Simulation summary

Calculations on TiSiO₄ (P2, no. 3) with r2SCAN yield a conduction-band effective mass of 1.79 m_e.
Calculations on ordered Sn₀.₅Si₀.₅O₂ (P2₁, no. 4) with PBEsol yield a conduction-band effective mass of 0.53 m_e.
With GLLB-SC, we obtain for ordered In₀.₅Ga₀.₅N (Cm, no. 8) (-0.8% axial strain in the [100] direction) a conduction-band effective mass of 0.09 m_e.
Calculations on GaAlB₂N₄ (Amm2, no. 38) (uniaxial strain ∥ [100]: +2%, transverse dimensions constant) with PBEsol (remark: doubtful) yield a conduction-band effective mass of 0.47 m_e.
With PBEsol, we obtain for SiGe₂N₄ (P2₁/m, no. 11) (applied [001]–[010] shear of +6.75%) a conduction-band effective mass of 0.33 m_e.
With r²SCAN+rVV10, we obtain for cubic BSb a conduction-band effective mass of 0.32 m_e.
Calculations on Cu₂ScAlO₄ (P3̄m1, no. 164) with WC yield a conduction-band effective mass of 0.57 m_e.
Calculations on ZrSi₂N₄ (Pm, no. 6) (-1.2% axial strain in the [010] direction) with GFN1-xTB (tight binding) (remark: doubtful) yield a conduction-band effective mass of 2.88 m_e.
With PBE, we obtain for Cs₂LiBiCl₆ (P4/mmm, no. 123) a conduction-band effective mass of 0.24 m_e.
Calculations on LaLuAl₂O₆ (I4̄2m, no. 121) (+3% (001) biaxial strain) with PBEsol yield a conduction-band effective mass of 0.78 m_e.
With PBEsol, we obtain for ordered Hf₀.₅Ti₀.₅O₂ (Pc, no. 7) (-1.5% axial strain in the [001] direction) (remark: doubtful) a conduction-band effective mass of 2.02 m_e.
Calculations on BiSi₂NbO₈ (I4̄m2, no. 119) (+2.25% axial strain in the [001] direction) with PBEsol yield a conduction-band effective mass of 1.28 m_e.
With PBE, we obtain for willemite-II Si₃N₄ (remark: doubtful) a conduction-band effective mass of 0.83 m_e. In experiments on Si3N4 (amorphous), the electron mass is 0.5 m_e (film, approximate value).
With PBE+U, we obtain for NaBiTi₂O₆ (P4/mmm, no. 123) (remark: doubtful) a conduction-band effective mass of 0.75 m_e.
Calculations on Ba₂ScTaO₆ (Pmm2, no. 25) ((010) in-plane biaxial strain of -3%, no out-of-plane cell relaxation) with PBEsol (remark: doubtful) yield a conduction-band effective mass of 0.40 m_e.
Calculations on HgZn₄Se₄Te (Imm2, no. 44) (-2.4% (001) biaxial strain) with PBE yield a conduction-band effective mass of 0.05 m_e.
With PBEsol, we obtain for In₂Te₅ (I4/m, no. 87) a conduction-band effective mass of 0.30 m_e.
With PBE, we obtain for FePb₂TaO₆ (Fm3̄m, no. 225) (remark: not the ground state; doubtful: the gap is so narrow that the bands may be inverted) a conduction-band effective mass of 0.90 m_e.
Calculations on As₂O₃ (P3̄m1, no. 164) with revTPSS yield a conduction-band effective mass of 0.28 m_e.
Calculations on HgSbNI₂ (Amm2, no. 38) with rev-vdW-DF2 yield a conduction-band effective mass of 0.83 m_e.
With LDA, we obtain for GeBi₂Sb₂Te₇ (P3m1, no. 156) (+0.5% (0001) biaxial strain) (remark: doubtful: the gap is so narrow that the bands may be inverted) a conduction-band effective mass of 0.10 m_e.
With SCAN, we obtain for ZnSiN₂ (R3m, no. 160) a conduction-band effective mass of 0.25 m_e.
With PBE, we obtain for 2H-SiC (P63mc) (+0.75% shear strain between [1-100] and [0001]) a conduction-band effective mass of 0.36 m_e. As measured, unstrained SiC (phase not stated) has an electron mass of 0.6 m_e.
Calculations on Cs₂O (R3̄m, no. 166) with GLLB-SC yield a conduction-band effective mass of 0.52 m_e.